DFT results

crystal; space group; system; theory; Bader charge of Hf (ground state) [e]; change in the Bader charge of Hf (from the perfect crystal) [e]
monoclinic HfO2; P21/c, No. 14; C_O-S_O complex, charge +2, on the O site with 3 Hf at 2.04 to 2.14 Å, atom: Hf with 5 O at 2.06 to 2.36 Å, 1 C at 2.16 Å and 1 S at 2.41 Å, 2.2 Å from the defect; r2SCAN meta-GGA; 2.39; -0.26